DFT results

V2CuO6 [P-1], (110) surface plane, 9.6 Å film by HSE → largest single-site spin moment (m_max) 0.775 μB
Na16SbSe15 [P3m1] by mBEEF → largest single-site spin moment (m_max) 0.271 μB
MnSb2Te4 [P-1] by GAM (remark: not the ground state) → largest single-site spin moment (m_max) 4.280 μB
Cu2NaH2Se2O10 [C2/m] by GGA-PBEsol → largest single-site spin moment (m_max) 0.272 μB
V3PO7, (11-20) thin film, about 8 Å thick (on the ordered crystal's own axes), with Mn for the outermost V by PBEsol+U → largest single-site spin moment (m_max) 4.712 μB
MnFeSi [P3m1] by optPBE-vdW (remark: not the ground state) → largest single-site spin moment (m_max) 2.173 μB
palmierite-type V2Sr3O8, substitutional Rh impurity at the Sr site (Rh_Sr) (10-fold site), 1 in 6 by HSE (remark: doubtful: differences from other cells or methods may come from unequal k-meshes, smearings or other settings) → largest single-site spin moment (m_max) 2.287 μB
α-CrSr2O4 by HSE → largest single-site spin moment (m_max) 2.177 μB
ZrMnRh2 [P4/mmm], neutral Mn vacancy, 32-atom cell by r²SCAN (remark: not the ground state; doubtful: the result may have an error that comes from the set-up or the analysis) → largest single-site spin moment (m_max) 4.184 μB
CuBa2P2O8, (001) thin film, about 13 Å thick, with S for the outermost O by r²SCAN → largest single-site spin moment (m_max) 0.620 μB
FeRbS2O8 [P-3] by r2SCAN-L (remark: not the ground state) → largest single-site spin moment (m_max) 4.056 μB
FeRuSrO6 [P312], (11-20) surface plane, 7.6 Å film by HLE17 → largest single-site spin moment (m_max) 3.102 μB
VScO3 [R-3] by r²SCAN → largest single-site spin moment (m_max) 1.628 μB
K2CoF6 [Fm-3m] by r²SCAN → largest single-site spin moment (m_max) 3.467 μB
MoZr2O6 [C2/m] by MS0 → largest single-site spin moment (m_max) 1.749 μB
UAl3 [Pm-3m], (111) surface, 12.2 Å film by MS-PBEl (remark: not the ground state) → largest single-site spin moment (m_max) 2.279 μB